DFT (r2SCAN) gives Be:Hf$_{0.5}$Zr$_{0.5}$O$_{2}$ in the antipolar Pbca phase, 3.12 cation% Be, with compensating V_O on 1.56% of O sites (in-plane cell vectors of the polar phase's (001) plane scaled by -2% biaxial strain, own orientation of lowest energy, one special quasi-random Zr$_{16}$Hf$_{15}$BeO$_{63}$ cell) (remark: not checked against measurements) a calculated band-gap energy (counting any defect levels) of 4.40 eV. HSE06 on r²SCAN+rVV10 geometries predicts that (Zn, W)-codoped w-AlN with Zn on 12.5% and W on 4.17% of cation sites (zero stress, one Al$_{40}$Zn$_{6}$W$_{2}$N$_{48}$ SQS supercell, coherent switching path through the planar layered-hexagonal structure) has a calculated band-gap energy (at the transition state) of 1.24 eV.